- amorphous Si3N4 slab terminated by NH2 (4.3 nm⁻²) and NH (4.3 nm⁻²), surface N atom (bonded to H and 2 Si, and to B of the adsorbate; donating an H bond to N; 1.0 Å below the adsorbate-free surface's top heavy atom) beside intact adsorbed BCl3, surface concentration Γ = 0.86 nm⁻²: r²SCAN on r²SCAN+rVV10 geometries (remark: one small patch, and a learned potential made the glass; the surface is metastable, as it has a lower form) ground-state partial charge on N from Bader analysis -2.04 e, Q_Bader of N (final state, incl. core-hole charge) -1.66 e
- wurtzite GaN in P63mc, Sn on Ga's site next to interstitial H, charge 0, atom: N with 4 Ga at 1.92 to 1.97 Å, 2.3 Å from the defect: r2SCAN ground-state q_Bader(N) -1.61 e, defect-induced change in the Bader charge on nitrogen 0.00 e
- dried a-SiO2 with strained, exposed Si atoms and 1.4 free OH groups per nm², N atom (in C9H17N2Zr; bonded to 2 C and Zr; N-C 1.44 to 1.45 Å, N-Zr 2.05 Å) of reacted ZrCp(NMe2)3 (split into C9H17N2Zr (on O) and C2H6N (on Si)), surface concentration Γ = 0.69 nm⁻²: r²SCAN on r²SCAN+rVV10 geometries (remark: one small patch, and a learned potential made the glass; the surface is metastable, as it has a lower form; other products may be lower) ground-state partial charge on N from Bader analysis -1.28 e, Q_Bader of N (final state, incl. core-hole charge) -1.21 e, core-hole-induced increase in the adsorbate's Bader electron count (overestimates CT) 0.10
- hydroxyl-covered monoclinic HfO2(-111) with OH densities of 2.3 nm⁻² (terminal) and 2.3 nm⁻² (bridging), N atom (in C9H24HfN3; bonded to 2 C and Hf, and to Hf of the surface; one of 2 alike) of the adsorbed product of the step O-H* + Hf(NEtMe)4 → O-Hf(NEtMe)3* + HNEtMe, surface concentration Γ = 0.76 nm⁻²: r²SCAN on r²SCAN+rVV10 geometries (remark: the product may have lower forms) ground-state partial charge on N from Bader analysis -1.28 e, Q_Bader of N (final state, incl. core-hole charge) -1.20 e, core-hole-induced increase in the adsorbate's Bader electron count (overestimates CT) 0.22, range of initial-state N 1s core-level shifts among like atoms (max − min) 0.13 eV
- pristine AlN (10-10) facet, surface N atom (bonded to 3 Al, and to Si of the adsorbate; 0.1 Å above the adsorbate-free surface's top heavy atom) beside reacted SiH2Cl2 (split into ClH2Si (on Al and N) and Cl (on Al)), surface concentration Γ = 1.08 nm⁻²: r²SCAN on r²SCAN+rVV10 geometries (remark: other products may be lower) ground-state partial charge on N from Bader analysis -2.37 e, Q_Bader of N (final state, incl. core-hole charge) -1.77 e